With r2SCAN+rVV10, we obtain for the (11-1) USb2O6 surface (No. 12) (terminated by 2 O over O, from the bulk band edges) an electron affinity of 4.9 eV.